DFT results

Task: estimate the HSE06+BSE result for LiICl₂ (space group No. 194).
Answer: binding energy of the lowest zero-momentum exciton 1.041 eV

Q: What does PET-OMat-S (machine-learned potential) give for intermetallic ScTiMn₄ (space group No. 123)?
A: The average volume per atom is 13.3 Å3/atom.